Simulation summary

Within transition-state theory on r²SCAN+rVV10, the reaction Si-C + HF → Si-F + H-C of one molecule with one Si-C bond in hydrogenated amorphous silicon carbonitride (SiCN:H) with 39% H (modelled as Si36N22C28H54) (at one 1.91 Å bond picked as typical, with the attacked Si bonded to 1 N and 3 C, and the leaving C to 4 Si at angles of 99°, 102° and 108° to the bond) (remark: not checked against measurements; the glass is a bond-switching model; no tunnelling or back reaction) is found to have a log10 of the prefactor in s⁻¹ (including the zero-point term, 25 °C) of 14.1, a log10 of the rate constant in s⁻¹ (once the molecule is beside the bond, 400 °C) of -2.0, a log10 of the rate per bond in s⁻¹ (in equilibrium with the gas at 1 bar, 400 °C) of -6.2, a log10 of the prefactor in s⁻¹ (including the zero-point term, 400 °C) of 13.2, a log10 of the rate constant in s⁻¹ (once the molecule is beside the bond, 900 °C) of 4.2 and a log10 of the rate per bond in s⁻¹ (in equilibrium with the gas at 1 bar, 900 °C) of -1.0.
The reaction Si-O + H2O → Si-OH + H-O of one molecule with one Si-O bond in organosilicate glass (SiCOH) with two methyl groups to three Si (modelled as Si27C18O45H54) (at one 1.62 Å bond picked as typical, with the attacked Si bonded to 3 O and 1 C, and the leaving O to 2 Si at an angle of 150° to the bond) was studied in transition-state theory on r²SCAN+rVV10 (remark: not checked against measurements; the glass is a bond-switching model; rough, as the saddle's unstable mode wasn't resolved; no tunnelling or back reaction), where its log10 of the prefactor in s⁻¹ (including the zero-point term, 25 °C) equals 13.1, its log10 of the rate constant in s⁻¹ (once the molecule is beside the bond, 400 °C) equals -1.3, its log10 of the rate per bond in s⁻¹ (in equilibrium with the gas at 1 bar, 400 °C) equals -6.4, its log10 of the prefactor in s⁻¹ (including the zero-point term, 400 °C) equals 12.3, its log10 of the rate constant in s⁻¹ (once the molecule is beside the bond, 900 °C) equals 4.2 and its log10 of the rate per bond in s⁻¹ (in equilibrium with the gas at 1 bar, 900 °C) equals -1.5.
The reaction Si-C + H2 → Si-H + H-C of one molecule with one Si-C bond in a-SiC:H with 42 at.% H (modeled as Si40C44H60) (at one 1.94 Å bond picked for a low transition state, with the attacked Si bonded to 3 C and 1 Si, and the leaving C to 1 H and 3 Si at angles of 105°, 111° and 112° to the bond) was studied in transition-state theory on r²SCAN+rVV10 (remark: not checked against measurements; the glass is a bond-switching model; other bonds change too; no tunnelling or back reaction), where its log10 of the prefactor in s⁻¹ (including the zero-point term, 25 °C) equals 13.1, its log10 of the rate constant in s⁻¹ (once the molecule is beside the bond, 400 °C) equals 3.3, its log10 of the rate per bond in s⁻¹ (in equilibrium with the gas at 1 bar, 400 °C) equals -8.8, its log10 of the prefactor in s⁻¹ (including the zero-point term, 400 °C) equals 12.7, its log10 of the rate constant in s⁻¹ (once the molecule is beside the bond, 900 °C) equals 7.1 and its log10 of the rate per bond in s⁻¹ (in equilibrium with the gas at 1 bar, 900 °C) equals -2.3.